First-principles data

crystal	system	functional	remark	initial-state chemical shift of the O 1s binding energy from its mean in the defect-free film [eV]	change in the atom's initial-state O 1s binding energy on introducing the defect [eV]
amorphous oxide with a metal composition of In:Ga:Zn = 2:1:1	O atom (bonded to 1 In, 1 Ga and 1 Zn; 3.72 Å from the defect) at an O vacancy (charge +2; the missing O was bonded to 2 In and 2 Zn; nearest metals Zn at 1.8 Å, Zn at 2.1 Å, In at 2.3 Å, In at 2.7 Å and Ga at 3.3 Å)	r²SCAN	not checked against measurements; a learned potential made the glass; includes a lasting rearrangement of the glass; without the cell's charged background, about 0.2 eV higher per unit of positive charge; with the core hole its sign may differ	-0.27	-0.20
amorphous InGaZnO4 of low density (5.24 g/cm³)	O atom (bonded to 2 In, 1 Ga and 1 Zn; to 1 In, 1 Ga and 1 Zn without the defect; 3.75 Å from the defect) at interstitial H (charge -1; as a hydroxyl; nearest metals Zn at 2.5 Å, Ga at 2.5 Å, In at 2.6 Å, In at 2.7 Å and Zn at 3.0 Å)	r²SCAN	not checked against measurements; a learned potential made the glass; metals trap two of the electrons, and in HSE06 such forms are almost never as stable as charge +1; includes a lasting rearrangement of the glass; without the cell's charged background, about 0.2 eV higher per unit of positive charge; with the core hole its sign may differ	0.02	0.43
amorphous Ga-Zn-O with Ga:Zn = 2:1	O atom (bonded to 3 Ga; 2.10 Å from the defect) at an O vacancy holding two H (charge +2; as one H on metal and a hydroxyl; the missing O was bonded to 3 Ga; nearest metals Ga at 1.6 Å, Ga at 2.0 Å, Ga at 2.7 Å, Ga at 3.4 Å and Ga at 3.4 Å)	r²SCAN	not checked against measurements; a learned potential made the glass; includes a lasting rearrangement of the glass; without the cell's charged background, about 0.2 eV higher per unit of positive charge; with the core hole its sign may differ	0.46	-0.27
amorphous In-Ga-Zn oxide (In:Ga:Zn = 4:2:3)	O atom (bonded to 1 In and 2 Ga; 3.34 Å from the defect) at an O vacancy (charge +2; the missing O was bonded to 2 In, 1 Ga and 1 Zn; nearest metals Zn at 2.0 Å, In at 2.2 Å, Ga at 2.3 Å, In at 2.6 Å and Zn at 3.1 Å)	r²SCAN	not checked against measurements; a learned potential made the glass; without the cell's charged background, about 0.2 eV higher per unit of positive charge; with the core hole its sign may differ	0.39	0.10
amorphous In-Ga-O with In:Ga = 1:1	O atom (bonded to 1 In and 2 Ga; 2.81 Å from the defect) at an O vacancy holding one H (charge -1; as H on metal; the missing O was bonded to 1 In and 2 Ga; nearest metals Ga at 1.9 Å, Ga at 2.1 Å, In at 2.2 Å, In at 3.5 Å and Ga at 3.7 Å)	r²SCAN	not checked against measurements; a learned potential made the glass; metals trap two of the electrons, and in HSE06 such forms are almost never as stable as charge +1; without the cell's charged background, about 0.2 eV higher per unit of positive charge; with the core hole its sign may differ	0.14	-0.31
amorphous In-Ga-Zn oxide (In:Ga:Zn = 3:1:2)	O atom (bonded to 3 In and 1 Zn; 3.39 Å from the defect) at an O vacancy (charge 0; the missing O was bonded to 1 In, 1 Ga and 2 Zn; nearest metals Ga at 1.7 Å, Zn at 1.8 Å, Zn at 1.9 Å, In at 2.6 Å and Ga at 3.3 Å)	r²SCAN	not checked against measurements; a learned potential made the glass; with the core hole its sign may differ	0.27	0.04
amorphous In-Ga-Zn oxide (In:Ga:Zn = 1:2:1)	O atom (bonded to 2 Ga and 1 Zn; 3.67 Å from the defect) at interstitial H (charge +1; as a hydroxyl; nearest metals Ga at 2.5 Å, Ga at 2.5 Å, In at 2.6 Å, Ga at 2.9 Å and Ga at 3.3 Å)	r²SCAN	not checked against measurements; a learned potential made the glass; without the cell's charged background, about 0.2 eV higher per unit of positive charge; with the core hole its sign may differ	0.35	0.19
amorphous In-Ga-O with In:Ga = 2:1	O atom (bonded to 2 In and 1 Ga; 3.03 Å from the defect) at an O vacancy (charge 0; the missing O was bonded to 2 In and 1 Ga; nearest metals In at 1.7 Å, In at 1.7 Å, Ga at 2.6 Å, Ga at 3.1 Å and Ga at 3.3 Å)	r²SCAN	not checked against measurements; a learned potential made the glass; it may ionize in a larger cell; with the core hole its sign may differ	-0.39	-0.03
amorphous oxide with a metal composition of In:Ga:Zn = 1:1:4	O atom (bonded to 1 In, 1 Ga and 1 Zn; 2.98 Å from the defect) at an O vacancy holding one H (charge -1; as H on metal; the missing O was bonded to 1 Ga and 2 Zn; nearest metals Ga at 1.9 Å, Zn at 2.0 Å, Zn at 2.5 Å, Zn at 3.5 Å and Zn at 3.6 Å)	r²SCAN	not checked against measurements; a learned potential made the glass; metals trap two of the electrons, and in HSE06 such forms are almost never as stable as charge +1; includes a lasting rearrangement of the glass; without the cell's charged background, about 0.2 eV higher per unit of positive charge; with the core hole its sign may differ	-0.03	0.35
amorphous Ga-Zn-O with Ga:Zn = 1:1	O atom (bonded to 2 Ga and 1 Zn; 3.43 Å from the defect) at an O vacancy holding two H (charge +2; as one H on metal and a hydroxyl; the missing O was bonded to 2 Ga and 2 Zn; nearest metals Ga at 1.8 Å, Zn at 2.6 Å, Zn at 2.9 Å, Ga at 3.0 Å and Zn at 3.1 Å)	r²SCAN	not checked against measurements; a learned potential made the glass; without the cell's charged background, about 0.2 eV higher per unit of positive charge; with the core hole its sign may differ	0.77	0.37
amorphous In-Zn oxide (In:Zn = 1:1)	O atom (bonded to 3 In and 1 Zn; 3.58 Å from the defect) at interstitial H (charge +1; as a hydroxyl; nearest metals Zn at 2.5 Å, Zn at 2.6 Å, Zn at 2.6 Å, Zn at 2.7 Å and Zn at 2.7 Å)	r²SCAN	not checked against measurements; a learned potential made the glass; the structure isn't a minimum in HSE06; includes a lasting rearrangement of the glass; without the cell's charged background, about 0.2 eV higher per unit of positive charge; with the core hole its sign may differ	0.13	0.03
amorphous oxide with a metal composition of In:Ga:Zn = 2:3:1	O atom (bonded to 2 In and 1 Ga; 2.84 Å from the defect) at interstitial H (charge -1; as H on metal; nearest metals In at 1.8 Å, In at 2.1 Å, Ga at 2.9 Å, In at 3.0 Å and Ga at 3.4 Å)	r²SCAN	not checked against measurements; a learned potential made the glass; usually not the lowest form at this charge; without the cell's charged background, about 0.2 eV higher per unit of positive charge; with the core hole its sign may differ	-0.29	-0.16
amorphous In-Ga-Zn oxide (In:Ga:Zn = 2:1:2)	O atom (bonded to 2 In, 1 Ga and 1 Zn; 2.75 Å from the defect) at an O vacancy (charge 0; the missing O was bonded to 1 In and 2 Ga; nearest metals Ga at 1.6 Å, Ga at 1.6 Å, In at 2.7 Å, Ga at 3.2 Å and Zn at 3.3 Å)	r²SCAN	not checked against measurements; a learned potential made the glass; with the core hole its sign may differ	0.55	-0.03
amorphous In-Ga-Zn oxide (In:Ga:Zn = 5:1:3)	O atom (bonded to 2 In and 2 Zn; 2.83 Å from the defect) at an O vacancy holding two H (charge +2; as one H on metal and a hydroxyl; the missing O was bonded to 3 In and 1 Ga; nearest metals Ga at 1.8 Å, In at 2.3 Å, In at 2.3 Å, In at 2.3 Å and In at 3.5 Å)	r²SCAN	not checked against measurements; a learned potential made the glass; without the cell's charged background, about 0.2 eV higher per unit of positive charge; with the core hole its sign may differ	0.15	0.15
amorphous oxide with a metal composition of In:Ga:Zn = 10:1:1	O atom (bonded to 3 In and 1 Zn; 3.32 Å from the defect) at an O vacancy (charge 0; the missing O was bonded to 2 In and 1 Ga; nearest metals Ga at 1.8 Å, In at 2.1 Å, In at 2.6 Å, In at 3.1 Å and In at 3.2 Å)	r²SCAN	not checked against measurements; a learned potential made the glass; it may ionize in a larger cell; with the core hole its sign may differ	0.37	0.01
amorphous oxide with a metal composition of In:Ga:Zn = 1:1:2	O atom (bonded to 2 In and 1 Ga; 3.99 Å from the defect) at an O vacancy holding one H (charge -1; as H on metal; the missing O was bonded to 1 In and 2 Zn; nearest metals Zn at 1.6 Å, Zn at 1.9 Å, In at 2.0 Å, Zn at 3.0 Å and Zn at 3.1 Å)	r²SCAN	not checked against measurements; a learned potential made the glass; it may ionize in a larger cell; metals trap two of the electrons, and in HSE06 such forms are almost never as stable as charge +1; without the cell's charged background, about 0.2 eV higher per unit of positive charge; with the core hole its sign may differ	-0.35	-0.23
amorphous In-Zn-O with In:Zn = 1:3	O atom (bonded to 2 In and 2 Zn; 3.23 Å from the defect) at interstitial H (charge +1; as a hydroxyl; nearest metals Zn at 2.5 Å, In at 2.6 Å, Zn at 2.6 Å, Zn at 2.6 Å and Zn at 2.6 Å)	r²SCAN	not checked against measurements; a learned potential made the glass; without the cell's charged background, about 0.2 eV higher per unit of positive charge; with the core hole its sign may differ	-0.15	0.05
amorphous oxide with a metal composition of In:Ga:Zn = 1:3:6	O atom (bonded to 1 Ga and 2 Zn; 2.73 Å from the defect) at an O vacancy holding one H (charge -1; as H on metal; the missing O was bonded to 1 Ga and 3 Zn; nearest metals Ga at 1.8 Å, Zn at 1.9 Å, Zn at 2.2 Å, Zn at 2.6 Å and Zn at 3.3 Å)	r²SCAN	not checked against measurements; a learned potential made the glass; metals trap two of the electrons, and in HSE06 such forms are almost never as stable as charge +1; without the cell's charged background, about 0.2 eV higher per unit of positive charge; with the core hole its sign may differ	0.06	0.24
amorphous In-Ga-O with In:Ga = 3:1	O atom (bonded to 3 In and 1 Ga; 2.55 Å from the defect) at interstitial H (charge -1; as H on metal; nearest metals In at 1.8 Å, In at 2.0 Å, Ga at 2.4 Å, In at 2.9 Å and In at 3.5 Å)	r²SCAN	not checked against measurements; a learned potential made the glass; usually not the lowest form at this charge; includes a lasting rearrangement of the glass; without the cell's charged background, about 0.2 eV higher per unit of positive charge; with the core hole its sign may differ	0.17	-0.10